r²SCAN run on amorphous InGaZnO4 (cooled at 270 K/ps), O atom (neighbours Ga at 1.86 Å (which has 4 O), Zn at 1.92 Å (4 O), In at 2.22 Å (4 O); 2.57 Å from the defect) at an O vacancy holding one H (charge 0; as H on metal; the missing O was bonded to 2 In and 2 Zn; nearest metals Zn at 1.7 Å, Zn at 1.7 Å, In at 2.7 Å, Ga at 3.0 Å and In at 3.2 Å) (remark: a learned potential made the glass; the structure isn't a minimum in HSE06; it may ionize in a larger cell; this form is never the stable one in HSE06) finished: spin-up minus spin-down s-electron count in the atomic PAW sphere = 0.006 electrons, on-site p spin magnetisation within the PAW radius = 0.066 electrons